{"compound": "TiSi2-type titanium digermanide(010) surface", "system": "t_film = 10.8 Å", "method": "DFT-PBE", "mean nearest-neighbour distance [Å]": 2.626, "distance between the top and bottom atomic planes of the slab [Å]": 9.904, "minimum nearest-neighbour distance [Å]": 2.576}
{"compound": "WRuN₂(112̄0) surface", "space_group": "P3m1", "system": "t_film = 8.5 Å", "method": "DFT (LDA)", "mean nearest-neighbour distance [Å]": 1.947, "distance between the top and bottom atomic planes of the slab [Å]": 7.153, "minimum nearest-neighbour distance [Å]": 1.878}
{"compound": "Pt2AgCu3", "space_group": "Amm2", "system": "(010) surface, 5.5 Å film", "method": "DFT-PBEsol", "mean nearest-neighbour distance [Å]": 2.597, "distance between the top and bottom atomic planes of the slab [Å]": 3.970, "minimum nearest-neighbour distance [Å]": 2.551}
{"compound": "ordered Sc₀.₆In₀.₄N(110) surface", "space_group": "I4/mmm", "system": "t_film = 9.2 Å", "method": "DFT-PBE", "mean nearest-neighbour distance [Å]": 2.224, "distance between the top and bottom atomic planes of the slab [Å]": 7.014, "minimum nearest-neighbour distance [Å]": 2.159}
{"compound": "delta′-dititanium nitride(001) surface", "system": "t_film = 11.1 Å", "method": "DFT-PBE", "mean nearest-neighbour distance [Å]": 2.057, "distance between the top and bottom atomic planes of the slab [Å]": 9.109, "minimum nearest-neighbour distance [Å]": 2.020}
{"compound": "beta-elemental tin(100) surface", "space_group": "I4₁/amd", "system": "t_film = 11.9 Å", "method": "DFT-PBE", "mean nearest-neighbour distance [Å]": 3.006, "distance between the top and bottom atomic planes of the slab [Å]": 8.999, "minimum nearest-neighbour distance [Å]": 3.006}
{"compound": "Ru₂N(112̄0) surface", "space_group": "R3̄m", "system": "t_film = 4.1 Å", "method": "DFT-PBEsol", "mean nearest-neighbour distance [Å]": 1.852, "distance between the top and bottom atomic planes of the slab [Å]": 4.043, "minimum nearest-neighbour distance [Å]": 1.818}
{"compound": "umangite (Cu₃Se₂)", "system": "(100) face, t_film = 12.5 Å", "method": "DFT-PBEsol", "mean nearest-neighbour distance [Å]": 2.352, "distance between the top and bottom atomic planes of the slab [Å]": 12.26, "minimum nearest-neighbour distance [Å]": 2.293}
{"compound": "L12 Pt3Mn", "space_group": "Pm-3m", "system": "(111) surface, 6.8 Å film", "method": "DFT-PBE", "mean nearest-neighbour distance [Å]": 2.752, "distance between the top and bottom atomic planes of the slab [Å]": 4.624, "minimum nearest-neighbour distance [Å]": 2.731}
{"compound": "BiSbSe₂Te", "space_group": "C2/m", "system": "two-dimensional structure, 1L", "method": "PBE+D3(BJ)", "mean nearest-neighbour distance [Å]": 2.880, "geometric thickness (center to center of the outermost atoms) [Å]": 7.286, "a-axis lattice constant [Å]": 4.140, "cell length b [Å]": 7.186}
{"compound": "CoFe₂(010) surface", "space_group": "Fmmm", "system": "t_film = 6.0 Å", "method": "DFT-PBEsol", "mean nearest-neighbour distance [Å]": 2.391, "distance between the top and bottom atomic planes of the slab [Å]": 3.981, "minimum nearest-neighbour distance [Å]": 2.356}
{"compound": "cuprous chloride", "space_group": "P4₂/ncm", "system": "two-dimensional structure, 1L", "method": "PBE+D3(BJ)", "mean nearest-neighbour distance [Å]": 2.170, "geometric thickness (center to center of the outermost atoms) [Å]": 3.425, "a-axis lattice constant [Å]": 5.329, "cell length b [Å]": 5.474}
{"compound": "Fe₆LiGe₄(0001) surface", "space_group": "R3̄m", "system": "t_film = 12.7 Å", "method": "DFT-PBEsol", "remark": "not the ground state", "mean nearest-neighbour distance [Å]": 2.429, "distance between the top and bottom atomic planes of the slab [Å]": 11.51, "minimum nearest-neighbour distance [Å]": 2.412}
{"compound": "AuPt(101) surface", "space_group": "P4/mmm", "system": "t_film = 3.7 Å", "method": "DFT-PBEsol", "mean nearest-neighbour distance [Å]": 2.695, "distance between the top and bottom atomic planes of the slab [Å]": 2.737, "minimum nearest-neighbour distance [Å]": 2.678}
{"compound": "MnP-type zirconium monotelluride(001) surface", "system": "t_film = 10.5 Å", "method": "DFT-PBE", "mean nearest-neighbour distance [Å]": 2.881, "distance between the top and bottom atomic planes of the slab [Å]": 9.926, "minimum nearest-neighbour distance [Å]": 2.837}
{"compound": "Al₃As₂Sb(112̄0) surface", "space_group": "P3m1", "system": "t_film = 10.3 Å", "method": "DFT-PBEsol", "mean nearest-neighbour distance [Å]": 2.481, "distance between the top and bottom atomic planes of the slab [Å]": 9.290, "minimum nearest-neighbour distance [Å]": 2.423}